Computed values

Formula  Space group  Functional  Rigidity modulus [GPa]  Modulus of elasticity [GPa]
Mn₃Co₈Si₅  #221  DFT (r2SCAN)  128  326
Ti₃B₄  #71  DFT (r2SCAN)  226.5  513
Co₃MnO₈  #186  r2SCAN+U  90  228
Na2MnO3  C2/m  r2SCAN+U  77  189